Formula	Space group	Theory	Remark	E_form [eV per atom]
ordered Sn₀.₈Ge₀.₂Te	I4	DFT-LDA	doubtful: it includes the strain energy of another functional's geometry	-0.23